Computed values

Task: estimate the RPBE//rev-vdW-DF2 result for the reaction Ni(tmeda)Cl2* + Al(CH3)2* → Ni(tmeda)Cl* + Al(CH3)2Cl* on Al-terminated NiAl(100) (tmeda: tetramethylethylenediamine) (remark: this method puts whole depositions too far uphill).
Answer: energy of reaction with all species adsorbed separately -0.15 eV